Computed values

Ca2Mg2Zn (Cmc21) / r2SCAN / reflectance at 450 nm 68 % / reflectance at 550 nm 71 % / reflectance at 633 nm 75 % / reflectance at 650 nm 75 %
Mn3Fe2V(PO4)6 (P1) / r2SCAN+U / net magnetization 0.54 T
Ti12PdZn3 (P4/mmm) / r2SCAN / Ti 3d PDOS at E_F (states/eV/Ti atom) 1.04 / Pd 4d PDOS at E_F (states/eV/Pd atom) 0.26 / Zn 3d PDOS at E_F (states/eV/Zn atom) 0.022
C24H26Br2Si2 (P-1) / r2SCAN+rVV10 / mean Bader atomic volume of silicon 4.4 Å3 / mean Bader atomic volume of carbon 12.6 Å3 / mean Bader atomic volume of hydrogen 7.2 Å3 / mean Bader atomic volume of bromine 36.3 Å3
Ti3Mo3B4 (Amm2) / r2SCAN / ⟨q_Bader⟩(Ti) 1.25 e / ⟨q_Bader⟩(Mo) 0.30 e / ⟨q_Bader⟩(B) -1.16 e
K2S2O6 (P321) / r2SCAN shifted to the HSE06 gap / direct absorption edge (α = 1 μm⁻¹) 7.04 eV / computed excess of the optical onset over the energy gap 0.03 eV / direct absorption edge (α = 10 μm⁻¹) 7.13 eV / α_direct at λ = 589 nm 0.00 per μm / photovoltaic efficiency limit of a 0.5 μm film from direct optical transitions 0.0 %
LaPt2GeSi (P4/nmm) / r2SCAN / hyperbolic bandwidth 0.00 eV / ⟨ε_2^inter⟩ (800–2500 nm) 34
Li2LaBiSe4 (P2/m) / r2SCAN+rVV10 / computed E_g (direct) 2.25 eV / computed band-gap energy (incl. SOC) 1.28 eV